{"formula": "rhombohedral HfAl4C4", "sg": "R-3m, #166", "xc": "r²SCAN", "G-modulus [GPa]": 140, "modulus of elasticity [GPa]": 337}
{"formula": "orthorhombic VRu", "sg": "Pmma, #51", "xc": "r²SCAN", "G-modulus [GPa]": 103, "modulus of elasticity [GPa]": 272}
{"formula": "tetragonal CoGa4Al", "sg": "I4/mcm, #140", "xc": "r²SCAN", "G-modulus [GPa]": 43, "modulus of elasticity [GPa]": 112}
{"formula": "triclinic NaW2SbO8", "sg": "P1, #1", "xc": "r²SCAN", "G-modulus [GPa]": 19, "modulus of elasticity [GPa]": 48}
{"formula": "monoclinic Pd3SnO8", "sg": "Pm, #6", "xc": "r²SCAN", "G-modulus [GPa]": 76, "modulus of elasticity [GPa]": 196}
{"formula": "monoclinic Ca3NdCu2Al2O10", "sg": "P2_1, #4", "xc": "r²SCAN", "G-modulus [GPa]": 59, "modulus of elasticity [GPa]": 155}
{"formula": "Ni3In2Se2", "sg": "R-3m", "xc": "PBEsol", "G-modulus [GPa]": 37, "modulus of elasticity [GPa]": 96}
{"formula": "triclinic Cu3Ta2O8", "sg": "P-1, #2", "xc": "r²SCAN+U", "G-modulus [GPa]": 59, "modulus of elasticity [GPa]": 153}
{"formula": "cubic Zr4Pd2O", "sg": "Fd-3m, #227", "xc": "PBEsol", "G-modulus [GPa]": 38, "modulus of elasticity [GPa]": 107}
{"formula": "triclinic Cu2GeO3", "sg": "P-1, #2", "xc": "r²SCAN", "G-modulus [GPa]": 26, "modulus of elasticity [GPa]": 71}
{"formula": "monoclinic PbGa2Al2O7", "sg": "C2/c, #15", "xc": "r²SCAN", "G-modulus [GPa]": 38, "modulus of elasticity [GPa]": 102}
{"formula": "tetragonal LiAg6Au", "sg": "P4/mmm, #123", "xc": "r²SCAN", "G-modulus [GPa]": 27, "modulus of elasticity [GPa]": 74}
{"formula": "monoclinic ZnInGaAsPS", "sg": "Cm, #8", "xc": "r²SCAN", "G-modulus [GPa]": 37, "modulus of elasticity [GPa]": 95}
{"formula": "monoclinic SrGe5(P2Se6)3", "sg": "Pc, #7", "xc": "r²SCAN+rVV10", "G-modulus [GPa]": 14, "modulus of elasticity [GPa]": 34}
{"formula": "orthorhombic In(TeO3)Br", "sg": "Pnma, #62", "xc": "r²SCAN+rVV10", "G-modulus [GPa]": 27, "modulus of elasticity [GPa]": 68}
{"formula": "monoclinic Na2Si2O5", "sg": "P2_1, #4", "xc": "r²SCAN", "G-modulus [GPa]": 36, "modulus of elasticity [GPa]": 87, "observed": "Na2Si2O5 (amorphous): shear modulus = 22.9 GPa, Young's modulus = 60.3 GPa"}
{"formula": "monoclinic Zn16Zr15TiN32", "sg": "Pm, #6", "xc": "r²SCAN", "G-modulus [GPa]": 45, "modulus of elasticity [GPa]": 124}
{"formula": "monoclinic CuTaMoO6", "sg": "P2_1, #4", "xc": "r²SCAN", "G-modulus [GPa]": 68, "modulus of elasticity [GPa]": 177}
{"formula": "orthorhombic NaZnSb", "sg": "Pbca, #61", "xc": "r²SCAN", "G-modulus [GPa]": 29, "modulus of elasticity [GPa]": 71}
{"formula": "rhombohedral Fe2Co3NiGaSi", "sg": "R3m, #160", "xc": "r²SCAN", "G-modulus [GPa]": 92, "modulus of elasticity [GPa]": 238}
{"formula": "trigonal GeSi2As", "sg": "P-3m1, #164", "xc": "r²SCAN+D4", "G-modulus [GPa]": 34.5, "modulus of elasticity [GPa]": 83.5}
{"formula": "tetragonal Mo4TcSi3", "sg": "I4/mcm, #140", "xc": "r²SCAN", "G-modulus [GPa]": 120, "modulus of elasticity [GPa]": 313}
{"formula": "trigonal HfTa10Nb3C7", "sg": "P3, #143", "xc": "r²SCAN", "G-modulus [GPa]": 145, "modulus of elasticity [GPa]": 365}
{"formula": "monoclinic YTiO3", "sg": "P2_1, #4", "xc": "r²SCAN+U", "G-modulus [GPa]": 69, "modulus of elasticity [GPa]": 179}